bare Ru(0001) as against amorphous HfO2 with 6.7 × 10¹⁴ OH/cm², initial uptake of (cyclopentadienyl)tris(dimethylamido)hafnium after the inhibitor trimethoxy(propyl)silane (100 Pa; a full layer wherever it stays), gas-phase precursor at a pressure of 10 Pa; transition-state theory on optB88-vdW//r2SCAN+rVV10 (no better than guessing on published processes) (remark: r2SCAN+rVV10 missed its lab check on sticking probabilities; first steps on ideal surfaces, not a film's selectivity; one patch of a glass that a learned potential made; this approach missed its lab check on selectivity; uptake on Ru(0001) may be too high); log10 of the uptake rate on Ru(0001) over that on HfO2 (150 °C): 17.8